Compound  System  Theory  Remark  E(substitutional Cu) − E(most stable Cu state there) [eV]  Energy of the Cu–vacancy pair on the Ir lattice sites above the Cu ground-state configuration there [eV]  Relative energy of the Cu interstitial or interstitialcy, referenced to the most stable Cu state there [eV]
Cu diffusion along the coincidence interface of Ir(111) with O-terminated α-quartz SiO2(0001)  matched at 13:4 surface cells, rotated by 13.9°, SiO2 strained by -0.4% and -0.4%  r2SCAN meta-GGA  this method missed its lab check; an idealized interface  0.06  0.28  0.00